Calculated properties

Crystal & Case & Method & Remark & ¹⁷O C_Q [MHz] \\
\hline
amorphous InGaZnO$_{4}$ quenched at 270 K/ps & O atom (bonded to 1 In, 2 Ga and 1 Zn at 1.86 to 2.20 Å), defect-free quenched configuration #7 & HSE06 on r2SCAN geometries & such values missed their lab check; a learned potential made the glass; the sign means little, as η is near 1 & 1.81 \\